DFT results

r2SCAN ΔSCF on r2SCAN+rVV10 geometries predicts that a surface Al atom (bonded to 5 O; 1.5 Å below the adsorbate-free surface's top heavy atom) beside intact adsorbed BCl3 on bare α-Al2O3(0001) (coverage 0.73 per nm²) (remark: its lab check passed, but had no case like this; its calibration, in a metal, may not carry over; at best metastable, as a reacted form is lower; a bond of the surface opens) has an Al 2p3/2 core ionization energy (relative to the vacuum level of the surface with no adsorbate, calibrated using one experimental peak) of 78.98 eV.

PBEsol ΔSCF on r2SCAN+rVV10 geometries gives a surface Al atom (bonded to 6 Ru and 4 Al, and to O of the adsorbate; level with the adsorbate-free surface's top heavy atom) beside intact adsorbed acetylacetone (enol) on bare (110) face of RuAl (coverage 1.00 × 10¹⁴ cm⁻²) (remark: its lab check passed, but had no case like this; its calibration, in a metal, may not carry over) an Al 2p3/2 core-level binding energy relative to EF (calibrated against one experimental peak) of 72.28 eV.

RPBE ΔSCF on r2SCAN+rVV10 geometries predicts that a surface Al atom (bonded to 6 Ni and 4 Al, and to Cl of the adsorbate; 0.1 Å above the adsorbate-free surface's top heavy atom; one of 3 alike) beside reacted GeCl4 (split into Cl3Ge (on Al and Ni) and Cl (on Al and Ni)) on bare (110) face of NiAl (coverage 1.08 × 10¹⁴ cm⁻²) (remark: its lab check passed, but had no case like this; its calibration, in a metal, may not carry over; other products may be lower) has an Al 2p3/2 core-level binding energy relative to EF (calibrated against one experimental peak) of 72.86 eV.

PBEsol ΔSCF on r2SCAN+rVV10 geometries gives a surface Al atom (bonded to 3 N; 0.9 Å below the adsorbate-free surface's top heavy atom) beside reacted NF3 (split into N (on N) and 3 × F (on Al)) on bare (10-10) face of AlN (coverage 1.08 × 10¹⁴ cm⁻²) (remark: its lab check passed, but had no case like this; its calibration, in a metal, may not carry over; other products may be lower) an Al 2p3/2 core ionization energy (relative to the vacuum level of the surface with no adsorbate, calibrated using one experimental peak) of 78.16 eV.